| Compound | Space group | System | Functional | Remark | Nearest-neighbor B-S distance (charge state +5) [Å] | Δr(B) from the lattice site, q = +5 [Å] | Nearest-neighbor B-S distance (charge state +3) [Å] | Δr(B) from the lattice site, q = +3 [Å] | Nearest-neighbor B-S distance (charge state +1) [Å] | Δr(B) from the lattice site, q = +1 [Å] |
|---|---|---|---|---|---|---|---|---|---|---|
| Ge4SeS3 | P-1 | B on S's site, an ordered alloy, on the 2i site with 3 Ge neighbours at a mean 2.43 Å | HSE06 | this charge state isn't settled | 1.89 | 3.29 | 1.79 | 2.54 | 1.93 | 1.14 |